Q: What does GW (G0W0@PBE) give for AlBN2 (space group R3m) (-3% biaxial strain in the (11-20) plane, other dimensions held)?
A: The computed direct band gap is 5.548 eV.